* a free-standing (111) film of 6 cation layers cut from polar orthorhombic (Pca21) HfO2, polar axis c, with 1 × (OH⁻ added on the positive face and H⁺ added on the negative face), doped with 1 Al for Hf and 1 interstitial H per 45 Å² cell, dopants in the outermost cation layer at the polarization's positive face: r²SCAN on r²SCAN+rVV10 geometries (remark: the same calculation in r2SCAN+rVV10 missed its lab check) energy change on moving Al from the slab center to the given site (negative if downhill) -1.425 eV per Al